Simulation summary

Calculations on aluminum substituting for zirconium near the interface of amorphous ZrO2 on amorphous Al2O3 (at a depth of 1.3 Å in amorphous ZrO2 from interface 1, 7-fold coordinated by O) with TASK (remark: one site in one model; the glass itself may hold the carrier; involves a charge at which the stack's own anions bond to each other; not converged with the cell's size; the same calculation in HSE06 missed its lab check) yield a transition level above valence band of amorphous ZrO2 (+2/+1) of 0.41 eV and a transition level above valence band of amorphous ZrO2 (+1/-1) of 0.79 eV.
With r2SCAN, we obtain for missing O atom with N added, near the boundary of amorphous ZrO2 on amorphous SiO2 (1.2 Å from interface 1 on the amorphous ZrO2 side) (remark: one site in one model; the defect moves or rebonds away from this site; includes a wider rearrangement of the stack; an unsure charge correction; the same calculation in HSE06 missed its lab check) a transition level above valence band of amorphous ZrO2 (+5/+4) of 1.16 eV and a transition level above valence band of amorphous ZrO2 (+4/-1) of 1.70 eV.